{"compound": "In₂GaN₃", "space_group": "P3m1", "method": "PBEsol", "lattice constant a [Å]": 3.405, "lattice constant c [Å]": 8.398, "density [g/cm³]": 6.722, "mean distance to the nearest neighbour [Å]": 2.044, "shortest distance between two atoms [Å]": 1.926}
{"compound": "ZrSiC₂", "space_group": "P6₃mc", "system": "neutral C vacancy (V_C) (4-fold site), 32-atom cell", "method": "PBE", "remark": "doubtful: the moment doesn't fit the electron count, so bands are partly filled on this k-mesh", "net spin moment of the cell [μB]": 0.562, "largest spin moment on one atom [μB]": 0.077}
{"compound": "Sr6AlGaN6", "space_group": "P-6", "system": "neutral H interstitial, 28-atom cell", "method": "r2SCAN+rVV10", "calculated widest gap near the Fermi level [eV]": 0.683, "calculated gap between filled and empty levels [eV]": 0.000}
{"compound": "NbVO5", "space_group": "Cm", "system": "(010) surface, 5.5 Å film", "method": "r2SCAN+rVV10", "ionization energy [eV]": 6.86}
{"compound": "Hf₄Ti₃IrSi₈", "space_group": "Pm", "method": "AM05", "remark": "doubtful: it includes the strain energy of another functional's geometry", "formation energy [eV/atom]": -0.79}
{"compound": "NiAs-type CrSb", "space_group": "P63/mmc", "method": "PBE", "lattice constant a [Å]": 4.008, "lattice constant c [Å]": 5.852, "density [g/cm³]": 7.088, "mean distance to the nearest neighbour [Å]": 2.738, "shortest distance between two atoms [Å]": 2.738, "measured": "a = 4.11, c = 5.47 Å (NiAs type), density 7.08 g/cm³ (hexagonal)"}
{"compound": "BaSrHf₂O₆", "space_group": "I-42m", "system": "(1 0 0) surface, 8.7 Å film", "method": "PBEsol", "mean distance to the nearest neighbour [Å]": 2.122, "distance between the film's outermost nuclei [Å]": 7.772, "shortest distance between two atoms [Å]": 1.926}
{"compound": "indium oxide (In₂O₃)", "space_group": "C2/m", "system": "(1 0 0) surface, 11.6 Å film", "method": "r2SCAN", "ionization energy [eV]": 6.54, "measured": "In2O3 (Ia-3): ionisation energy 8.15 eV"}